V2Mn3Al [P4/mmm] was studied in AM05 (remark: doubtful: it includes the strain energy of another functional's geometry), where its heat of formation equals -0.1 eV per atom. I3 Mg3 P1 [Pm, no. 6] was studied in PET-MAD-S 1.6+D3(BJ) (machine-learned potential), where its heat of formation equals -1.2 eV per atom. Within PET-OMat-S (machine-learned potential), Co3 Ge1 Ni1 Si3 [R3, no. 146] is found to have a heat of formation of -0.5 eV per atom. Ba2 S3 Y1 [P-3m1, no. 164] was studied in PET-OMat-S (machine-learned potential), where its heat of formation equals -2.0 eV per atom. Al2 Au1 Pt1 [Fm-3m, no. 225] was studied in r²SCAN, where its heat of formation equals -0.6 eV per atom. Within GGA-PBEsol, Ga1 Mg6 Pd2 [P-3m1, no. 164] is found to have a heat of formation of -0.3 eV per atom. Within r²SCAN+rVV10, SrAl2Ga2S7 [P-1] is found to have a heat of formation of -1.3 eV per atom. Al4 Cu1 Pt1 Ta4 [Amm2, no. 38] was studied in LDA (remark: doubtful: it includes the strain energy of another functional's geometry), where its heat of formation equals -0.3 eV per atom. Na1 O2 Rh1 [R3m, no. 160] was studied in RPA@r²SCAN, where its heat of formation equals -1.3 eV per atom. Within r²SCAN+rVV10, Cd1 Mg1 S3 Zn1 [P6_3mc, no. 186] is found to have a heat of formation of -1.2 eV per atom. Within PET-MAD-S 1.6 (machine-learned potential), As1 In1 Pd5 [P4/mmm, no. 123] is found to have a heat of formation of -0.5 eV per atom. Within GGA-PBEsol, Al2 Ba1 O6 Pb1 [R-3, no. 148] is found to have a heat of formation of -2.4 eV per atom. Br4 Cl2 Ge1 Rb2 [C2/m, no. 12] was studied in LAK (remark: doubtful: it includes the strain energy of another functional's geometry), where its heat of formation equals -1.5 eV per atom. O8 Ta2 Ti1 V1 [Imm2, no. 44] was studied in GGA-PBEsol, where its heat of formation equals -2.8 eV per atom. B2 In2 P1 Sb3 [R3m, no. 160] was studied in r²SCAN, where its heat of formation equals 0.2 eV per atom. Within HSE, Au1 La1 Pt2 [P4/mmm, no. 123] is found to have a heat of formation of -0.8 eV per atom.